Calculations on Tl2Pb(SeO4)2 (space group R-3m) with r²SCAN+rVV10 shifted to the HSE06 gap yield a direct absorption onset at α = 1 μm⁻¹ of 5.06 eV, a theoretical E_onset − E_g of 0.20 eV, a direct absorption onset at α = 10 μm⁻¹ of 5.14 eV, a direct optical absorption coefficient α at λ = 589 nm of 0.00 per μm and an ideal PCE at 0.5 μm absorber thickness (direct transitions only) of 0.0 %.
With r²SCAN shifted to the HSE06 gap, we obtain for Ba3Yb2O5Cl2 (space group I4/mmm) a direct absorption onset at α = 1 μm⁻¹ of 4.98 eV, a theoretical E_onset − E_g of 0.07 eV, a direct absorption onset at α = 10 μm⁻¹ of 5.82 eV, a direct optical absorption coefficient α at λ = 589 nm of 0.00 per μm and an ideal PCE at 0.5 μm absorber thickness (direct transitions only) of 0.0 %.
With r²SCAN+rVV10 shifted to the HSE06 gap, we obtain for CaGa2Br6 (space group R3) a direct absorption onset at α = 1 μm⁻¹ of 4.19 eV, a theoretical E_onset − E_g of 0.10 eV, a direct absorption onset at α = 10 μm⁻¹ of 4.31 eV, a direct optical absorption coefficient α at λ = 589 nm of 0.00 per μm and an ideal PCE at 0.5 μm absorber thickness (direct transitions only) of 0.0 %.
With r²SCAN+U shifted to the HSE06 gap, we obtain for Ba2FeScO5 (space group P2_1/m) a direct absorption onset at α = 1 μm⁻¹ of 4.24 eV, a theoretical E_onset − E_g of 0.22 eV, a direct absorption onset at α = 10 μm⁻¹ of 4.72 eV, a direct optical absorption coefficient α at λ = 589 nm of 0.00 per μm and an ideal PCE at 0.5 μm absorber thickness (direct transitions only) of 0.0 %.